DFT results

With HSE06 ΔSCF on r2SCAN+rVV10 geometries, we obtain for a Ti atom (in C3H8O2Ti; bonded to 2 O, and to 2 O of the surface) of the adsorbed product of the step (O)2Ti(OiPr)2* + H2O → (O)2Ti(OH)(OiPr)* + iPrOH (earlier: Ti(OiPr)4 binds at O-H and loses OiPr as iPrOH, then the grafted group loses OiPr as iPrOH to another O-H) on OH-terminated anatase TiO2(001) (4.7 terminal OH nm⁻²) (coverage 0.78 per nm²) (remark: its lab check passed, but had no case like this; the real surface's full reconstruction is left out; the product may have lower forms; less sure for a transition metal in a compound) a core-level Ti 2p3/2 binding-energy shift (relative to the substrate's own line) of -0.89 eV.

With HSE06 ΔSCF on r2SCAN+rVV10 geometries, we obtain for a Ti atom (in C6H18N3Ti; bonded to 3 N, and to O of the surface) of the adsorbed product of the step O-H* + Ti(NMe2)4 → O-Ti(NMe2)3* + HNMe2 on dimerized (100) face of Si0.5Ge0.5, each dimer carrying OH on its silicon atom and H on its germanium atom, with the OH groups zigzagging from side to side along the row (coverage 0.82 per nm²) (remark: not checked against measurements; one random arrangement of the alloy; the product may have lower forms; less sure, as electrons probably drifted into a level that the hole pulls down; less sure for a transition metal in a compound) a core-level Ti 2p3/2 binding-energy shift (relative to Ti bonded to 4 N in gaseous Ti(NMe2)4) of -0.43 eV.

Calculations on a Ti atom (in Cl3Ti; bonded to 3 Cl, and to 2 O of the surface) of the adsorbed product of the step TiCl4 → TiCl3* + Cl* on bare (010) face of beta-Ga2O3 (coverage 0.73 per nm²) with r2SCAN ΔSCF on r2SCAN+rVV10 geometries (remark: not checked against measurements; the surface is metastable, as it has a lower form; the product may have lower forms; less sure, as electrons probably drifted into a level that the hole pulls down; less sure for a transition metal in a compound) yield a core-level Ti 2p3/2 binding-energy shift (relative to Ti bonded to 4 Cl in gaseous TiCl4) of -1.24 eV and a final-state (screening) part of the Ti 2p3/2 shift (relative to Ti bonded to 4 Cl in gaseous TiCl4) of -1.42 eV.

Calculations on a Ti atom (bonded to 4 F, and to 2 Si of the surface) of intact adsorbed TiF4 on bare, unpassivated (001) surface of the C54 polymorph of TiSi2 (coverage 0.64 per nm²) with r2SCAN ΔSCF on r2SCAN+rVV10 geometries (remark: not checked against measurements; the thin slab distorts; the surface is metastable, as it has a lower form; less sure for a transition metal in a compound) yield a core-level Ti 2p3/2 binding-energy shift (relative to Ti bonded to 4 F in gaseous TiF4, after adding the adsorbate-free surface's work function) of -8.02 eV, an initial-state part of the Ti 2p3/2 shift (relative to Ti bonded to 4 F in gaseous TiF4, after adding the adsorbate-free surface's work function) of -2.50 eV and a final-state (screening) part of the Ti 2p3/2 shift (relative to Ti bonded to 4 F in gaseous TiF4, after adding the adsorbate-free surface's work function) of -5.52 eV.

Calculations on a surface Ti atom (bonded to 3 N, and to 2 F of the adsorbate; 1.0 Å above the adsorbate-free surface's top heavy atom) beside reacted ClF3 (split into ClF2 (on Ti) and F (on Ti)) on TiN(111) slab capped by a complete layer of NH in place of the next N plane (coverage 1.08 per nm²) with r2SCAN ΔSCF on r2SCAN+rVV10 geometries (remark: its lab check passed, but had no case like this; an idealized termination; other products may be lower) yield a core-level Ti 2p3/2 binding-energy shift (relative to the substrate's own line) of 1.45 eV, an initial-state part of the Ti 2p3/2 shift (relative to the substrate's own line) of 0.91 eV and a final-state (screening) part of the Ti 2p3/2 shift (relative to the substrate's own line) of 0.54 eV.

Calculations on a Ti atom (bonded to 4 Br, and to O and 2 Ru of the surface) of intact adsorbed TiBr4 on Ru(0001), with a quarter layer of O in hcp hollows (2×2) (coverage 0.99 per nm²) with r2SCAN ΔSCF on r2SCAN+rVV10 geometries (remark: not checked against measurements; partly dissociated, with a bond stretched by over 18%; at best metastable, as a reacted form is lower; a bond of the surface opens; less sure for a transition metal in a compound) yield a core-level Ti 2p3/2 binding-energy shift (relative to Ti bonded to 4 Br in gaseous TiBr4, after adding the adsorbate-free surface's work function) of -3.63 eV, an initial-state part of the Ti 2p3/2 shift (relative to Ti bonded to 4 Br in gaseous TiBr4, after adding the adsorbate-free surface's work function) of -0.43 eV and a final-state (screening) part of the Ti 2p3/2 shift (relative to Ti bonded to 4 Br in gaseous TiBr4, after adding the adsorbate-free surface's work function) of -3.20 eV.